amorphous B$_{0.9}$Mg$_{0.1}$O$_{1.45}$/GaN interface by dielectric-dependent PBE0 (remark: a learned potential made the glass) => calculated gate dielectric bandgap 9.547 eV
amorphous Sc$_{0.6}$Si$_{0.4}$O$_{1.03}$N$_{0.44}$/Si interface by dielectric-dependent PBE0 (remark: a learned potential made the glass; this method failed its lab check) => calculated gate dielectric bandgap 5.289 eV
amorphous Ti$_{0.6}$Be$_{0.4}$O$_{1.6}$/GaN interface by dielectric-dependent PBE0 (remark: a learned potential made the glass) => calculated gate dielectric bandgap 5.052 eV
amorphous Ga$_{2}$Ti$_{2}$O$_{7}$/ML WS$_{2}$ interface by dielectric-dependent PBE0 (remark: a learned potential made the glass; this method failed its lab check) => calculated gate dielectric bandgap 5.362 eV
amorphous Si$_{0.8}$Hf$_{0.2}$O$_{1.45}$N$_{0.36}$/GaN interface by dielectric-dependent PBE0 (remark: a learned potential made the glass) => calculated gate dielectric bandgap 6.853 eV
amorphous Si$_{0.9}$Ba$_{0.1}$O$_{1.63}$N$_{0.18}$/GaN interface by dielectric-dependent PBE0 (remark: a learned potential made the glass) => calculated gate dielectric bandgap 7.302 eV
amorphous In$_{2}$Ti$_{2}$O$_{7}$/Ge$_{7}$Sn interface by dielectric-dependent PBE0 (remark: a learned potential made the glass; this method failed its lab check) => calculated gate dielectric bandgap 4.402 eV
amorphous Y$_{0.7}$Ta$_{0.3}$O$_{1.8}$/GaN interface by dielectric-dependent PBE0 (remark: a learned potential made the glass) => calculated gate dielectric bandgap 5.874 eV
amorphous ScO$_{1.09}$N$_{0.27}$/GaN interface by dielectric-dependent PBE0 (remark: a learned potential made the glass) => calculated gate dielectric bandgap 4.262 eV
amorphous Si$_{0.9}$Sc$_{0.1}$O$_{1.95}$/Si interface by dielectric-dependent PBE0 (remark: a learned potential made the glass; this method failed its lab check) => calculated gate dielectric bandgap 9.126 eV
amorphous Si$_{0.8}$Be$_{0.2}$O$_{1.8}$/GaAs interface by dielectric-dependent PBE0 (remark: a learned potential made the glass; this method failed its lab check) => calculated gate dielectric bandgap 9.293 eV
amorphous Nb$_{0.7}$La$_{0.3}$O$_{2.2}$/AlGaAs$_{2}$ interface by dielectric-dependent PBE0 (remark: a learned potential made the glass; this method failed its lab check) => calculated gate dielectric bandgap 5.403 eV
amorphous Ti$_{0.7}$La$_{0.3}$O$_{1.85}$/GaN interface by dielectric-dependent PBE0 (remark: a learned potential made the glass) => calculated gate dielectric bandgap 4.973 eV
amorphous Sc0.9Zn0.1O1.45 on GaN by dielectric-dependent PBE0 (remark: a learned potential made the glass) => calculated gate dielectric bandgap 5.768 eV
amorphous AlN/Si interface by dielectric-dependent PBE0 (remark: a learned potential made the glass; this method failed its lab check) => calculated gate dielectric bandgap 3.638 eV
amorphous Al1O1.29N0.14 on Si by dielectric-dependent PBE0 (remark: a learned potential made the glass; this method failed its lab check) => calculated gate dielectric bandgap 6.479 eV
amorphous Al$_{0.9}$Si$_{0.1}$O$_{0.34}$N$_{0.8}$/GaN interface by dielectric-dependent PBE0 (remark: a learned potential made the glass) => calculated gate dielectric bandgap 4.521 eV
amorphous Hf0.9Si0.1O2 on Ge by dielectric-dependent PBE0 (remark: a learned potential made the glass; this method failed its lab check) => calculated gate dielectric bandgap 6.479 eV
amorphous Al0.6Ta0.4O1.38N0.35 on GaN by dielectric-dependent PBE0 (remark: a learned potential made the glass) => calculated gate dielectric bandgap 4.831 eV
amorphous Ga0.5Y0.5O0.91N0.39 on 4H-SiC by dielectric-dependent PBE0 (remark: a learned potential made the glass) => calculated gate dielectric bandgap 3.824 eV
amorphous GaNdO$_{3}$/Si interface by dielectric-dependent PBE0 (remark: a learned potential made the glass; this method failed its lab check; 4f levels left out) => calculated gate dielectric bandgap 5.162 eV
amorphous Hf$_{0.8}$Sr$_{0.2}$O$_{1.31}$N$_{0.33}$/4H-SiC interface by dielectric-dependent PBE0 (remark: a learned potential made the glass) => calculated gate dielectric bandgap 4.683 eV
amorphous Nb0.6Si0.4O1.97N0.22 on GaN by dielectric-dependent PBE0 (remark: a learned potential made the glass) => calculated gate dielectric bandgap 5.298 eV
amorphous Si$_{x}$Hf$_{1-x}$O$_{2}$ (x = 0.7)/Si interface by dielectric-dependent PBE0 (remark: a learned potential made the glass; this method failed its lab check) => calculated gate dielectric bandgap 8.446 eV
amorphous GaYO$_{3}$/Si interface by dielectric-dependent PBE0 (remark: a learned potential made the glass; this method failed its lab check) => calculated gate dielectric bandgap 5.423 eV
amorphous Dy0.6Al0.4O1.5 on monolayer WS2 by dielectric-dependent PBE0 (remark: a learned potential made the glass; this method failed its lab check; 4f levels left out) => calculated gate dielectric bandgap 6.257 eV
amorphous Ti$_{0.8}$Nb$_{0.2}$O$_{2.1}$/SiGe$_{3}$ interface by dielectric-dependent PBE0 (remark: a learned potential made the glass; this method failed its lab check) => calculated gate dielectric bandgap 4.671 eV
amorphous Al0.6Hf0.4O1.24N0.31 on SiGe3 by dielectric-dependent PBE0 (remark: a learned potential made the glass; this method failed its lab check) => calculated gate dielectric bandgap 5.504 eV
amorphous Mg$_{0.7}$Hf$_{0.3}$O$_{0.95}$N$_{0.24}$/4H-SiC interface by dielectric-dependent PBE0 (remark: a learned potential made the glass) => calculated gate dielectric bandgap 4.645 eV
amorphous In$_{2}$Si$_{2}$O$_{7}$/ML WSe$_{2}$ interface by dielectric-dependent PBE0 (remark: a learned potential made the glass; this method failed its lab check) => calculated gate dielectric bandgap 5.195 eV
amorphous Sc$_{0.7}$B$_{0.3}$O$_{0.91}$N$_{0.39}$/GaN interface by dielectric-dependent PBE0 (remark: a learned potential made the glass) => calculated gate dielectric bandgap 4.916 eV
amorphous AlScO3 on GaAs by dielectric-dependent PBE0 (remark: a learned potential made the glass; this method failed its lab check) => calculated gate dielectric bandgap 6.532 eV